formula	case	functional	remark	work function after adsorption [eV]
bare Mo(110)	intact adsorbed Hf(OEt)4, coverage 0.65 per nm²	r2SCAN on r2SCAN+rVV10 geometries	-	3.60
pristine aluminum (111) substrate	intact adsorbed CO2, coverage 0.91 × 10¹⁴ cm⁻²	r2SCAN on r2SCAN+rVV10 geometries	at best metastable, as a reacted form is lower	4.43
pristine tantalum (110) substrate	adsorbed product of the step Mo(CO)6 → Mo(CO)5* + CO*, coverage 0.81 × 10¹⁴ cm⁻²	r2SCAN on r2SCAN+rVV10 geometries	the product may have lower forms	5.04
NH-terminated TiN(111) (1 ML of NH on the sites of the next N layer)	adsorbed product of the step N-H* + SiH3(NiPr2) → N-SiH3* + HNiPr2, coverage 1.08 × 10¹⁴ cm⁻²	r2SCAN on r2SCAN+rVV10 geometries	an idealized termination; the product may have lower forms	3.04
pristine tungsten (110) substrate	adsorbed product of the step BH3 → BH2* + H*, coverage 0.88 × 10¹⁴ cm⁻²	r2SCAN on r2SCAN+rVV10 geometries	the product may have lower forms	4.77
0.25 ML O(hcp)/Ru(0001)-(2×2)	intact adsorbed SiMe3(OEt), coverage 0.99 × 10¹⁴ cm⁻²	r2SCAN on r2SCAN+rVV10 geometries	-	4.05